{"formula": "ThMnAl(110) slab", "sg": "Imma, #74", "xc": "DFT-r2SCAN", "surface energy [J/m2]": 1.5}
{"formula": "NbMnAs(111) slab", "sg": "Pnma, #62", "xc": "DFT-r2SCAN", "surface energy [J/m2]": 1.6}
{"formula": "NiAs-type IrSn(21-30) slab", "xc": "DFT-r2SCAN", "surface energy [J/m2]": 1.6}
{"formula": "W4Tc", "sg": "R-3m", "case": "(0001) surface", "xc": "DFT-r2SCAN", "surface energy [J/m2]": 3.5}
{"formula": "Ti4Fe3Cu(110) slab", "sg": "Im-3m, #229", "xc": "DFT-r2SCAN", "surface energy [J/m2]": 2.1}
{"formula": "Fe2Ir4ZnAl", "sg": "P4/mmm", "case": "(100) surface", "xc": "DFT-r2SCAN", "surface energy [J/m2]": 2.5}
{"formula": "Fe15Pd(111) slab", "sg": "Pm-3m, #221", "xc": "DFT-r2SCAN", "surface energy [J/m2]": 2.7}
{"formula": "Sc2Mn3Ni(11-26) slab", "sg": "R-3m, #166", "xc": "DFT-r2SCAN", "surface energy [J/m2]": 1.8}
{"formula": "AuGaTe2(105) slab", "sg": "I-42m, #121", "xc": "DFT-r2SCAN", "surface energy [J/m2]": 0.2}
{"formula": "B13O6S9(10-12) slab", "sg": "P321, #150", "xc": "r2SCAN+rVV10", "remark": "perhaps lowered by a distortion", "surface energy [J/m2]": 0.7}
{"formula": "chalcopyrite ZnSnSb2(101) slab", "xc": "r2SCAN+rVV10", "surface energy [J/m2]": 0.7}
{"formula": "Li5MgSbTe2(051) slab", "sg": "Imm2, #44", "xc": "r2SCAN+rVV10", "surface energy [J/m2]": 0.4}